{"compound": "gaseous EtCHO", "system": "name: propanal", "method": "binary-encounter-Bethe (BEB) theory on Hartree-Fock orbitals with an ωB97M-V threshold", "remark": "not checked against measurements", "electron-impact total ionization cross section (TICS) at 10 eV [Å²]": 0.000513, "electron-impact total ionization cross section (TICS) at 12 eV [Å²]": 0.191, "electron-impact total ionization cross section (TICS) at 15 eV [Å²]": 0.646, "electron-impact total ionization cross section (TICS) at 20 eV [Å²]": 2.27, "electron-impact total ionization cross section (TICS) at 30 eV [Å²]": 5.12, "electron-impact total ionization cross section (TICS) at 50 eV [Å²]": 7.79}